Simulation summary

With PET-OMat-S (machine-learned potential), we obtain for Ti2FeIr (P4/mmm) (remark: without LO-TO splitting) an ω$_{max}$(Γ) of 324 cm⁻¹.
With HSE06, we obtain for the (100) surface of B5As3Sb2 (C2) (3.9 Å film) (remark: doubtful: it includes the strain energy of another functional's geometry) a surface energy of 1.62 J/m2.
Calculations on a Li$_{\mathrm{Pd}}$ center (next to 10 Pd and 2 Sn) in rhombohedral SnPd$_5$ (R32) (1 in 20) with r2SCAN yield a length of lattice vector a of 4.832 angstrom, a lattice constant c of 13.87 angstrom, an average distance from the dopant site to its 12 nearest neighbors of 2.788 angstrom and a change in cell volume per atom of -0.363 %.
Calculations on the tetragonal InCd$_2$NaS$_4$ (100) surface (I$\bar{4}$2m) (6.0 Å film) with PBEsol yield an electron affinity of 3.98 eV.
Calculations on the orthorhombic BiSn$_5$Mg$_6$ (001) surface (Immm) (7.2 Å film) with HSE06 (remark: doubtful) yield a workfunction of 4.05 eV.
Calculations on triclinic Nb$_3$Ta$_{10}$ (P$\bar{1}$) with r²SCAN+SOC yield a near-Fermi-level density of states (DOS, window half-width ≈ 0.4 eV) of 1.302 states/eV per atom.
Calculations on the cubic LaN$_2$ (110) surface (Fm$\bar{3}$m) (8.1 Å film) with LDA (remark: doubtful: it includes the strain energy of another functional's geometry) yield a surface energy of -2.08 J/m2.
Calculations on trigonal Pt$_4$TiS$_4$Se$_6$ (P3m1) with r2SCAN yield a near-Fermi-level density of states (DOS, window half-width ≈ 0.4 eV) of 0.193 states/eV per atom.
With r²SCAN+D3(BJ), we obtain for a Bi$_{\mathrm{Si}}$ center in orthorhombic InCuSiO$_4$ (Imma) (1 in 6) (remark: doubtful: it includes the strain energy of another functional's geometry) a substitution energy E$_{sub}$ of 4.47 eV.
Calculations on hexagonal Ni$_2$W (P6/mmm) with MACE-MPA-0 (machine-learned potential) yield an E$_f$ of -0.04 eV atom⁻¹.
With MACE-MPA-0 (machine-learned potential), we obtain for Si substituting for O in Mg2GeO4 (Fd-3m) (1 in 32) a substitution energy E$_{sub}$ of 8.73 eV.
Calculations on the (100) surface of MgSnFeF6 (C2) (10.5 Å film) with r2SCAN yield a largest local spin magnetic moment μ$_{spin}$ of 3.509 μB.
Calculations on the cubic NaH (001) surface (Fm$\bar{3}$m) (14.3 Å film) with HSE06@PBE yield an electron affinity of 0.83 eV.
With HSE06, we obtain for the monoclinic Zn$_6$Cu$_2$Mn (100) surface (C2/m) (10.5 Å film) (remark: not the ground state) a near-Fermi-level density of states (DOS, window half-width ≈ 0.2 eV) of 0.312 states/eV per atom, an electron spin polarization in an energy window around E$_F$ of -10.59 % and a largest local spin magnetic moment μ$_{spin}$ of 4.159 μB.
Calculations on the monoclinic Zn$_2$SrF$_6$ (010) surface (C2/m) (8.0 Å film) with PBEsol yield an ionization potential of 7.42 eV.
Calculations on cubic AuPtCa$_2$ (Fm$\bar{3}$m) with LDA yield a near-Fermi-level density of states (DOS, window half-width ≈ 0.4 eV) of 0.455 states/eV per atom.